Calculated properties

bond cleavage in HCHO* yielding CH2* and O* on the (0001) facet of Ru after preadsorption of 1.9 C5H4Et per nm², periodic surface cell of 1.59 square nanometres | r2SCAN+rVV10//rev-vdW-DF2 (remark: not checked against measurements) | reaction energy (each species adsorbed separately) -1.23 eV
the reaction SiHF2* → SiHF* + F* on Mo(321) | optB88-vdW//rev-vdW-DF2 (remark: not checked against measurements) | reaction energy (each species adsorbed separately) -0.63 eV